the second transition state in the aqueous oxidation of the Si-Sn bond of SiH2(OH)-SnH3 (a cluster model of SiGeSn) by peracetic acid, 3 further explicit waters, etchant at 1 mol/L, multistep oxidation; at this point: Sn-O forms, Si-Sn breaks, O-O breaks and H transfer / ωB97M-V/SMD//B3LYP-D4 / Wiberg index of the scissile Si–Sn bond to the leaving group: 0.83 / IAO charge on the central Si atom: 0.90 e / IAO charge q(Sn) of the leaving atom: 0.39 e
first intermediate (INT1) of the SiH2(OH)-SnH3 + OH⁻ reaction in water (Si–Sn bond cleavage, cluster model of SiGeSn), 3 further explicit waters, etchant at 1 mol/L, associative path; at this point: adduct / ωB97M-V/SMD//B3LYP-D4 / Wiberg index of the scissile Si–Sn bond to the leaving group: 0.88 / IAO charge on the central Si atom: 0.89 e / IAO charge q(Sn) of the leaving atom: 0.32 e
second transition state in the aqueous oxidation of the Si-Sn bond of Si(OH)3-SnH3 (a cluster model of SiGeSn) by HO2⁻, 3 further explicit waters, etchant at 1 mol/L, multistep oxidation; at this point: Sn-O forms, Si-Sn breaks, O-O breaks and H transfer / ωB97M-V/SMD//B3LYP-D4 / Wiberg index of the scissile Si–Sn bond to the leaving group: 0.53 / IAO charge on the central Si atom: 1.68 e / IAO charge q(Sn) of the leaving atom: 0.17 e
the second transition state in the aqueous cleavage of the Si-Sn bond of SiF3-SnH3 (a cluster model of SiGeSn) by water, 3 further explicit waters, in pure water, associative path; at this point: H transfer / ωB97M-V/SMD//B3LYP-D4 / Wiberg index of the scissile Si–Sn bond to the leaving group: 0.87 / IAO charge on the central Si atom: 1.61 e / IAO charge q(Sn) of the leaving atom: 0.39 e